Simulation summary

strontium chromium niobium oxide (Sr2CrNbO6) [C2/m] was studied in r2SCAN meta-GGA (remark: not the ground state), where its lowest ω_opt(Γ) (< 0 if imaginary) equals 31.82 cm⁻¹.
Li2InAlSeS3 [P1] (+0.8% biaxial strain in the (001) plane) was studied in DFT (PBEsol), where its E(ε) − E(0) equals 0.317 meV atom⁻¹ and its direction-averaged in-plane stress σ_ip (positive for tension) equals 0.288 GPa.
Within PET-OMat-S (machine-learned potential), ZrRuRhGa intermetallic [F-43m] is found to have a bulk elastic modulus of 184 GPa.
Within rev-vdW-DF2, Zr3PtS4Se2Te2 [P1] (remark: doubtful: the gap is so narrow that the bands may be inverted) is found to have a conduction-band effective mass of 0.47 m_0.
Within HSE06 hybrid DFT, Ir2Ag5 intermetallic [C2/m] is found to have a lowest ω_opt(Γ) (< 0 if imaginary) of 67.94 cm⁻¹.
Within HSE06+D3(BJ), ordered TiS0.5Se1.5 [Pm] (-3% uniaxial strain along [100]) is found to have a density of electronic states g(E) within roughly 0.2 eV on either side of the Fermi level of 0.111 states/eV per atom, an E(ε) − E(0) of 3.659 meV atom⁻¹ and a uniaxial stress σ (positive in tension) of -2.065 GPa.
Within r2SCAN meta-GGA, CaH4S2Br2 [C2/m] (remark: without LO-TO splitting) is found to have an ω_max(Γ) of 2619 cm⁻¹.
ordered MgS0.2Te0.8 [Imm2] was studied in DFT-LDA, where its hole effective mass (harmonic mean over directions) equals 0.575 m_0.
SrH2SnO2BrCl [Cm] was studied in MACE-MPA-0 (machine-learned potential), where its bulk elastic modulus equals 25 GPa.
Within r²SCAN+rVV10, PbCdSe2 [R3m] is found to have a ρ_calc of 6.657 g/cm3, an average nearest-neighbor distance ⟨d_NN⟩ of 2.703 Å, an a-axis length of 4.207 Å, a length of lattice vector c of 23.32 Å and an average nearest-neighbor distance at the 3-coordinate Cd site of 2.652 Å.
MgMn4Sn [F-43m] was studied in DFT-LDA, where its density of electronic states g(E) within roughly 0.2 eV on either side of the Fermi level equals 1.279 states/eV per atom.
Within PET-OMat-S (machine-learned potential), magnesium silver tin sulfide (MgAg2SnS4) [I-4] is found to have a ΔE_f of -0.56 eV atom⁻¹.
Within SevenNet-0 (machine-learned potential), YZrSb [P4/nmm] is found to have a bulk elastic modulus of 80 GPa.
Within vdW-DF-C09, CdSiS3 [R-3] is found to have a calculated E_g^dir of 1.419 eV.
Within r2SCAN meta-GGA, tungsten zirconium titanium nitride (WZrTi2N4) [Pmm2] is found to have a ρ_calc of 8.656 g/cm3, an average nearest-neighbor distance ⟨d_NN⟩ of 2.149 Å, an a-axis length of 2.962 Å, a lattice constant b of 5.368 Å, a length of lattice vector c of 5.149 Å and an average nearest-neighbor distance at the 6-coordinate W site of 2.163 Å.
Te2Se [P63mc] (+1% uniaxial strain along [1-100]) was studied in r²SCAN+D3(BJ), where its E(ε) − E(0) equals 0.528 meV atom⁻¹ and its uniaxial stress σ (positive in tension) equals 0.554 GPa.